First-principles data

[r2SCAN+rVV10 on rescaled PBEsol geometries] Ru(30-34) surface in P6_3/mmc, non-reconstructed, misoriented from (10-11), terraces capped by a narrowly spaced plane pair, second most energetically favorable edge termination at the PBEsol level, its lowest-coordination site being Ru with 7 nearest neighbors (remark: not checked against measurements; run without spin, though a magnetic state lies lower): surface energy per unit area = 3.7 J m-2
[r2SCAN on r2SCAN+rVV10 geometries] freestanding (001)-oriented HfO2 thin film 8 cation layers thick, cut from the ferroelectric orthorhombic Pca2_1 phase, polar c axis, 1 O²⁻ moved from the negative face to the positive face per 1×2 surface supercell of 52 Å² (remark: not checked against measurements): surface energy per unit area (mean of both faces) = 2.1 J m-2, total energy relative to the bulk m-phase (P21/c) = 489.1 meV per cation, energy of the parent bulk crystal relative to the bulk monoclinic (P21/c) phase = 61.7 meV per cation, vacuum level on the side the polarization points toward minus that on the opposite side = -0.01 eV
[PBEsol on r2SCAN+rVV10 geometries] freestanding (110)-oriented Hf0.5Zr0.5O2 thin film 8 cation layers thick, cut from the ferroelectric orthorhombic Pca2_1 phase, P ∥ c, alternating Hf/Zr planes, 3 NH3(ads)/37 Å² on each face (remark: not checked against measurements): surface energy per unit area (mean of both faces, relative to the crystal and free NH3 at 0 K) = 0.2 J m-2, relative energy (references: bulk monoclinic P21/c and free NH3, 0 K) = 109.6 meV per cation, energy of the parent bulk crystal relative to the bulk monoclinic (P21/c) phase = 55.8 meV per cation, E_ads per NH3 on the clean slab (negative if exothermic) = -1.075 eV
[r2SCAN+rVV10] a free-standing (010) film of 6 cation layers cut from polar orthorhombic (Pca21) ZrO2, polar axis c, with 2 HCl taken up on each face per 27 Å² cell (remark: not checked against measurements): surface energy per unit area (mean of both faces, relative to the crystal and free HCl at 0 K) = -0.3 J m-2, relative energy (references: bulk monoclinic P21/c and free HCl, 0 K) = -53.9 meV per cation, energy of the parent bulk crystal relative to the bulk monoclinic (P21/c) phase = 34.8 meV per cation, E_ads per HCl on the clean slab (negative if exothermic) = -2.017 eV
[optB88-vdW//rev-vdW-DF2] rhodium silicide (RhSi) in Pnma, (102) slab, outer planes as cut: Rh/Si/RhSi/Si at depths of 0.0/0.1/0.5/0.8 Å, axes: 5.6 × 3.1 × 6.4 Å (remark: not checked against measurements): surface energy per unit area = 2.4 J m-2
[PBEsol on r2SCAN+rVV10 geometries] unsupported 6-cation-layer slab model of the brookite TiO2 (100) surface, nitrogen incorporated at both surfaces, 1 × (2 N replacing 3 O) per side in each 28 Å² surface cell, axes of the 9.2 × 5.4 × 5.1 Å cell (remark: not checked against measurements): surface energy per unit area (mean of both faces, relative to the crystal and free NH3 and H2O at 0 K) = 3.4 J m-2, reaction energy per 3 O replaced by 2 N in the bare film, consuming NH3 and releasing H2O (negative if favorable) = 4.215 eV, abs(E_vac(top face) − E_vac(bottom face)) = 0.00 eV
[r2SCAN+rVV10 on rescaled PBEsol geometries] Al(331) surface in Fm-3m, stepped surface with (111) terraces, unreconstructed (remark: not checked against measurements): surface energy per unit area = 1.3 J m-2; vs lab value: Al (Fm-3m): mean surface energy 0.98 J/m² (crystal-vapor)
[RPBE on rescaled PBEsol geometries] nickel silicide (NiSi2), (021) slab, fluorite structure, unreconstructed, terrace ending in a whole Si-Ni-Si layer, vicinal to (111), third lowest-energy edge termination in PBEsol at midway chemical potentials, whose least coordinated atom is Si with 4 neighbours, stoichiometric (remark: not checked against measurements): surface energy per unit area = 1.3 J m-2
[RPBE//rev-vdW-DF2] intermetallic VAl3(211) surface in I4/mmm, outer planes as cut: Al/V/Al/Al at depths of 0.0/0.4/0.8/1.2 Å, axes: 3.8 × 3.8 × 8.3 Å (remark: not checked against measurements): surface energy per unit area (at mid-range chemical potentials) = 1.9 J m-2
[r2SCAN+rVV10//rev-vdW-DF2] palladium silicide (Pd2Si) in P-62m, (20-21) slab, outer planes as cut: Pd/Pd/Si/Pd at depths of 0.0/0.6/0.7/1.0 Å (remark: not checked against measurements): surface energy per unit area (at mid-range chemical potentials) = 1.9 J m-2
[HSE06 on r2SCAN+rVV10 geometries] a free-standing (01-11) film of 6 cation layers cut from hexagonal (P-3m1) La2O3, indexed on a 3.9 × 3.9 × 6.1 Å cell, bare (remark: not checked against measurements): surface energy per unit area (mean of both faces) = 0.7 J m-2, energy relative to the bulk hexagonal (P-3m1) phase = 192.2 meV per cation, abs(E_vac(top face) − E_vac(bottom face)) = 0.00 eV
[one-shot HSE06 on r2SCAN+rVV10 orbitals and geometries] theta-Al2O3 (010) slab model (space group C2/m, 9 cation layers, no substrate), indices based on a 11.8 × 2.9 × 5.6 Å unit cell, bare surfaces (remark: not checked against measurements): surface energy per unit area (mean of both faces) = 1.9 J m-2, energy relative to the bulk α (corundum, R-3c) phase = 456.6 meV per cation, energy of the crystal that it was cut from relative to the bulk α (corundum, R-3c) phase = 45.1 meV per cation
[r2SCAN on r2SCAN+rVV10 geometries] free-standing SnO2 in the rutile structure (P42/mnm, (101) slab, thickness = 6 cation layers), uncapped, biaxial strain: +2% (remark: not checked against measurements): surface energy per unit area (mean of both faces, relative to the equally strained crystal) = 1.8 J m-2, energy relative to the bulk rutile (P42/mnm) phase without strain = 539.2 meV per cation, energy of the equally strained crystal that it was cut from relative to the bulk rutile (P42/mnm) phase without strain = 20.8 meV per cation, abs(E_vac(top face) − E_vac(bottom face)) = 0.00 eV
[r2SCAN on r2SCAN+rVV10 geometries] a free-standing (001) film of 6 cation layers cut from β (C2/m) Ga2O3, indexed on a 12.2 × 3.0 × 5.8 Å cell, 2×1 cell, with 1 × (O replaced by 2 F) on each face per 37 Å² cell (remark: not checked against measurements): surface energy per unit area (mean of both faces, relative to the crystal and free HF and H2O at 0 K) = 0.7 J m-2, energy relative to the bulk β (C2/m) phase and free HF and H2O at 0 K = 137.6 meV per cation, substitution energy per O replaced with 2 F, relative to the clean slab, with HF as reactant and H2O as by-product (negative if exothermic) = -2.100 eV, abs(E_vac(top face) − E_vac(bottom face)) = 0.00 eV
[LDA on rescaled PBEsol geometries] Ir in Fm-3m, (111) surface, unreconstructed (remark: not checked against measurements): surface energy per unit area = 2.8 J m-2
[rev-vdW-DF2] ZrSi2 in Cmcm, (131) surface, outer planes as cut: Si2/ZrSi/Si/Zr at depths of 0.0/0.2/2.1/2.2 Å, axes: 3.7 × 14.8 × 3.7 Å (remark: not checked against measurements): surface energy per unit area (at mid-range chemical potentials) = 2.2 J m-2, surface energy per unit area (Si-poor limit) = 2.2 J m-2, surface energy per unit area (Si-rich limit) = 2.2 J m-2
[r2SCAN+rVV10//rev-vdW-DF2] intermetallic PtAl2(331) surface in Fm-3m, outer planes as cut: Pt/Al/Al/Pt at depths of 0.0/0.3/1.0/1.4 Å (remark: not checked against measurements): surface energy per unit area (at mid-range chemical potentials) = 2.1 J m-2
[RPBE//rev-vdW-DF2] Mo(110) surface in Im-3m (remark: not checked against measurements): surface energy per unit area = 2.6 J m-2; vs lab value: Mo (Im-3m): mean surface energy 1.96 J/m² (solid at melting point)